PBEsol ΔSCF on r2SCAN+rVV10 geometries gives a surface As atom (bonded to 3 Ga, and to Ga of the adsorbate; 0.2 Å below the adsorbate-free surface's top heavy atom) beside intact adsorbed GaEt3 on bare GaAs(110) (coverage 0.74 per nm²) (remark: its lab check passed, but had no case like this; its calibration, in a metal, may not carry over; at best metastable, as a reacted form is lower) a binding energy Eb of the arsenic 3d5/2 level with respect to the vacuum level of the surface without adsorbates (calibrated to one measured line) of 45.78 eV.
PBE0-D3(BJ) on r2SCAN+rVV10 geometries gives the reaction Si-O + H2S → Si-SH + H-O of one molecule with one Si-O bond in FSG (SiOF) with 7 at.% F (modeled as Si36F8O68) (at one 1.63 Å bond picked for a low transition state, with the attacked Si bonded to 4 O, and the leaving O to 2 Si at an angle of 132° to the bond) (remark: the same calculation in r2SCAN+rVV10 missed its lab check on reaction energies; the glass is a bond-switching model) an energy change on reaction, starting from the free gas and the gas-free glass (negative when favoured) of 1.08 eV.